When a Zn atom (bonded to 4 O; 3.06 Å from the defect) at an O vacancy (charge +2; the missing O was bonded to 3 In and 1 Ga; nearest metals Ga at 2.1 Å, In at 2.3 Å, In at 2.4 Å, In at 2.5 Å and Zn at 3.1 Å) in non-crystalline InGaZnO4 is calculated with HSE06 on r²SCAN geometries (remark: such values missed their lab check; a learned potential made the glass; includes a lasting rearrangement of the glass), the ⁶⁷Zn quadrupolar coupling constant C_Q is -24.9 MHz.